{"compound": "V2Se3", "space_group": "P21/m", "system": "(10-1) surface, ending in Se over Se and VSe", "method": "r2SCAN meta-GGA", "moment within spheres of topmost atoms (V) [μB]": 1.60}
{"compound": "CsFeBP3O11", "space_group": "Pnma", "system": "(001) surface, ending in 2 O over O", "method": "r2SCAN+U", "moment within spheres of topmost atoms (Fe) [μB]": 3.96}
{"compound": "Ba2CoWO6", "space_group": "Fm-3m", "system": "(110) surface, ending in 2 O over Ba2CoWO2", "method": "r2SCAN+U", "moment within spheres of topmost atoms (Co) [μB]": 2.46}
{"compound": "molysite (ferric chloride)", "space_group": "R-3, No. 148", "system": "(0001) surface plane, terminated by 3 Cl over 2 Fe", "method": "r2SCAN+U+rVV10", "moment within spheres of topmost atoms (Fe) [μB]": 4.06}
{"compound": "rubidium iron oxide (Rb4Fe2O5)", "space_group": "C2/c, No. 15", "system": "(010) surface plane, terminated by Rb over Rb and 2 O", "method": "r2SCAN+U", "moment within spheres of topmost atoms (Fe) [μB]": 3.56}
{"compound": "NH4CoPO4·H2O", "space_group": "Pmn21", "system": "(010) surface, ending in 2 H over N, 2 H and O", "method": "r2SCAN+U+rVV10", "moment within spheres of topmost atoms (Co) [μB]": 2.61}
{"compound": "orthorhombic holmium orthoferrite", "system": "(001) surface plane, terminated by 2 O over O", "method": "r2SCAN+U", "remark": "4f moments left out", "moment within spheres of topmost atoms (Fe) [μB]": 3.79}
{"compound": "G-phase Ti6Co7Al16", "system": "(100) surface plane, terminated by a half-occupied layer of Co over Ti", "method": "r2SCAN meta-GGA", "moment within spheres of topmost atoms (Ti) [μB]": 0.99, "moment within spheres of topmost atoms (Co) [μB]": 1.26}
{"compound": "C15 ZrZn2", "system": "(100) surface plane, terminated by a half-occupied layer of Zr over 2 Zn", "method": "r2SCAN meta-GGA", "moment within spheres of topmost atoms (Zr) [μB]": 0.63}
{"compound": "zirconium iron telluride (Zr6FeTe2)", "space_group": "P-62m, No. 189", "system": "(10-10) surface plane, terminated by Zr over Te", "method": "r2SCAN meta-GGA", "moment within spheres of topmost atoms (Fe) [μB]": 1.51}
{"compound": "Na2Ir(OH)6", "space_group": "P-1, No. 2", "system": "(010) surface plane, terminated by H over O", "method": "r2SCAN+rVV10", "moment within spheres of topmost atoms (Ir) [μB]": 0.48}
{"compound": "orthorhombic bismuth ferrite", "system": "(100) surface plane, terminated by 2 O over Bi", "method": "r2SCAN+U", "moment within spheres of topmost atoms (Fe) [μB]": 3.78}
{"compound": "Y5Co5Ga", "space_group": "Cmcm", "system": "(010) surface, ending in 3 Y over 2 Co", "method": "r2SCAN meta-GGA", "moment within spheres of topmost atoms (Co) [μB]": 1.46}
{"compound": "cerium copper germanide (CeCu2Ge2)", "space_group": "I4/mmm, No. 139", "system": "(103) surface plane, terminated by Cu over Ge", "method": "r2SCAN meta-GGA", "moment within spheres of topmost atoms (Ce) [μB]": 0.92}
{"compound": "cesium tetrachlorochromate(II)", "space_group": "I4/mmm, No. 139", "system": "(110) surface plane, terminated by a half-occupied layer of Cl over Cs2CrCl2", "method": "r2SCAN+rVV10", "moment within spheres of topmost atoms (Cr) [μB]": 3.36}
{"compound": "CrPd5As", "space_group": "P4/mmm", "system": "(101) surface, ending in half a plane of Pd over Pd and Pd", "method": "r2SCAN meta-GGA", "moment within spheres of topmost atoms (Cr) [μB]": 3.49}